[DD-PBE0 on HSE06 geometries] beta-Ga2O3 (C2/m), Mg on Ga's site next to Si on Ga's site, charge +1, spin 1/2, on the Ga site with 4 O at a mean 1.84 Å and the Ga site with 6 O at a mean 2.00 Å, about C1 symmetry, nucleus: Ga with 6 O at 1.94 to 2.09 Å, 2.09 Å from the atom with the most spin (remark: the isotropic part lacks core polarization): isotropic ⁶⁹Ga hyperfine coupling a = -43.3 MHz, axial ⁶⁹Ga hyperfine coupling b (A∥ = a + 2b) = -0.42 MHz
[ωB97M-V//r2SCAN+rVV10] bulk HfF4 (C2/c), etch reaction HfF4(s) + 4 CF3COOH(g) → Hf(CF3COO)4(g) + 4 HF(g) (remark: only r2SCAN+rVV10 has a lab check's verdict): overall reaction energy per atom removed = 3.30 eV
[optB86b-vdW on r2SCAN geometries] orthorhombic Mo2C (Pbcn), Ga in solid solution, rich limits from the elemental reference phases or the onset of spontaneous vacancy formation, neglecting secondary compound phases (remark: not checked against measurements): equilibrium activation energy of diffusion as an interstitial, from its most stable site (Mo-rich) = 3.93 eV, equilibrium activation energy of diffusion as an interstitial, from its most stable site (C-rich) = 4.21 eV
[LC-ωPBE-D3(BJ)/SMD//B3LYP-D4] the aqueous cleavage of the Si-O bond of Si(OH)3-OB(OH)3⁻ (a cluster model of borosilicate glass) by HF2⁻ with NH4⁺, 3 further explicit waters, etchant at 1 mol/L, its parts already together, associative path (remark: this method missed its lab check): Gibbs energy of the reactant complex relative to the separated reactants (25 °C) = 4.8 kJ/mol, Gibbs energy of the first transition state relative to the separated reactants (Si-F forms, 25 °C) = 49.9 kJ/mol, Gibbs energy of the first intermediate relative to the separated reactants (adduct, 25 °C) = 34.9 kJ/mol, Gibbs energy of the second transition state relative to the separated reactants (H transfer, 25 °C) = 46.5 kJ/mol, Gibbs energy of the second intermediate relative to the separated reactants (adduct, 25 °C) = 22.0 kJ/mol, Gibbs energy of the product complex relative to the separated reactants (25 °C) = 0.0 kJ/mol
[r2SCAN+rVV10 on r2SCAN geometries] (2×1)-O phase on Mo(110), with half a monolayer of O in threefold hollow sites, one impact of a neutral 50 eV Ar atom, incident along the normal, on a line that passes 0.97 Å from Mo 0.1 Å below the top and 1.70 Å from Mo at the top, slab at 0 K, at the moment of the greatest force on the projectile (remark: not checked against measurements; one trajectory, not a mean): potential energy (relative to the slab at rest and the projectile far away) = 24.13 eV
[rev-vdW-DF2] SiH3/Ir(111) precovered with hfac at a density of 1.9 nm⁻², 1.61 nm² cell, hfac: hexafluoroacetylacetonate (remark: a bond is so stretched that an adsorbate may be little more than its pieces; an adsorbed state may be short-lived): shortest bond from adsorbate Si to surface Ir = 2.34 Å, shortest bond from adsorbate H to surface Ir = 1.62 Å, Si-H bond length within the adsorbate = 1.50 Å
[PBEsol] adsorbate-free Al(111), band of the antisymmetric C-H stretch of CH3 bonded to N (4 modes per cell) at the reacting site after the step SiMe3* → SiMe2* + Me* (earlier: SiMe3(NMe2) dissociates at its bond to NMe2), cell area 1.1 nm² (remark: not checked against measurements; the product may have lower forms): infrared intensity (per cell, field normal to the surface) = 12 km/mol
[r2SCAN] amorphous indium-zinc oxide (2:1 In:Zn), O atom (bonded to 4 In; 3.62 Å from the defect) at an O vacancy holding one H (charge -1; as H on metal; the missing O was bonded to 3 In; nearest metals In at 1.7 Å, In at 1.9 Å, In at 2.2 Å, In at 3.3 Å and In at 3.7 Å) (remark: such values missed their lab check; a learned potential made the glass; it may ionize in a larger cell; metals trap two of the electrons, and in HSE06 such forms are almost never as stable as charge +1): quadrupole coupling C_Q of ¹⁷O = 2.15 MHz, field-gradient asymmetry η = 0.54
[RPBE//r2SCAN+rVV10] C54-TiSi2(001), restructured from the clean surface, after adsorbing 11.5 Br per nm², reaction HBr(g) → Br(surface) + 1/2 H2(g), 1.57 nm² surface cell (remark: not checked against measurements; a rebuilt layer, which a real surface needn't reach): mean reaction energy (from zero up to this coverage) = -0.80 eV
[PBEsol ΔSCF on r2SCAN+rVV10 geometries] α-cristobalite SiO2 (101) with a trimethylsiloxy grafting density of 2.4 nm⁻² and a surface OH density of 2.4 nm⁻², N atom (in a molecule with no bond to the surface; bonded to 2 C and Hf; one of 4 alike) of intact adsorbed Hf(NEtMe)4, coverage = 0.61/nm2 (remark: not checked against measurements; one of several forms of this termination): core-level N 1s binding-energy shift (relative to N bonded to 2 C and Hf in gaseous Hf(NEtMe)4) = -0.67 eV
[DD-r2SCAN] zircon-type HfSiO4, Mn-for-Hf substitution, total magnetic moment 4 μB for q = +1 and 3 μB for q = 0 (remark: the spin is unsure; the carrier moves to other atoms on the way, and a lower barrier may exist; such barriers missed their lab check, and real ones can be far lower): classical capture barrier from the configuration-coordinate curves (hole capture at charge 0) = 0.04 eV, Marcus capture barrier (hole capture at charge 0) = 0.00 eV
[r2SCAN] wurtzite AlN, interstitial H atom complexed with a Sc-for-Al substitution, charge state -1 (remark: such values missed their lab check, which had only other elements): initial-state Al 2p binding-energy shift from the perfect crystal (mean over 2 atoms 2.3 Å from the defect's centre) = -0.65 eV, initial-state Al 2p binding-energy shift from the perfect crystal (mean over 2 atoms 2.7 Å from the defect's centre) = -0.44 eV, initial-state Al 2p binding-energy shift from the perfect crystal (one atom 3.2 Å from the defect's centre) = -0.54 eV, initial-state Al 2p binding-energy shift from the perfect crystal (one atom 3.5 Å from the defect's centre) = -0.41 eV
[r2SCAN] cubic Cu (Fm-3m), Mn_Cu + O_i defect complex, separated by 1.85 Å, 3 host atoms adjacent to both, 3 Cu around O, 108-site supercell: shortest O-Cu distance = 1.85 Å
[r2SCAN+rVV10] antipolar Pbca phase of HfO2 with Nd substituted on 6.25% of the cation sites and 1.56% of the O sites vacant for charge compensation, Hf30Nd2O63 SQS supercell, one configuration, matched to the polar phase's (111) plane at -2% biaxial strain, own lowest-energy orientation (remark: not checked against measurements): energy relative to the polar Pca21 film = -10.9 meV per formula unit
[PBEsol on HSE06 geometries] 4H-SiC (P63mc), Au-for-Si substitution, polytype: 4H, charge: -1, electron spin: 1, site: hexagonal Si, symmetry: ~Cs (remark: the ground state is unsure): net spin on all the Au atoms = 0.42 electrons, net spin on all the C atoms = 1.34 electrons, net spin on all the Si atoms = 0.24 electrons
[r2SCAN] Mo3Al (Pm-3n), interstitial He, most stable site, He next to 3 Mo and 2 Al (remark: rough, from a coarse k-mesh): relaxation volume = 6.4 Å³